Computed values

rev-vdW-DF2 predicts that AlH(N,N′-dimethylacetamidinate) adsorbed on Al/Ni-terminated NiAl(110) (Me-amd: N,N'-dimethylacetamidinate) has a d_min(Al–Ni), adsorbate Al to surface Ni of 2.37 Å, a shortest bond between an Al atom of the adsorbate and an Al atom of the surface of 2.87 Å, a d_min(H–Ni), adsorbate H to surface Ni of 1.57 Å, a r(Al–N) within the adsorbate of 1.93 Å, a maximum C–N bond distance in the adsorbate of 1.45 Å and a r(Al–C) within the adsorbate of 2.35 Å. rev-vdW-DF2 gives AlH(Me-amd) adsorbed on Ni(111) (Me-amd: N,N'-dimethylacetamidinate) (remark: some starts fell apart, so it may be short-lived) a d_min(Al–Ni), adsorbate Al to surface Ni of 2.34 Å, a d_min(N–Ni), adsorbate N to surface Ni of 1.97 Å, a d_min(C–Ni), adsorbate C to surface Ni of 2.03 Å, a r(Al–N) within the adsorbate of 1.97 Å, a maximum C–N bond distance in the adsorbate of 1.46 Å and a r(Al–C) within the adsorbate of 2.51 Å.